First-principles data

1. Sn5Ge7 (C2), +3% biaxial strain in the (010) plane: DFT-HSE06 calculated energy band gap 0.24 eV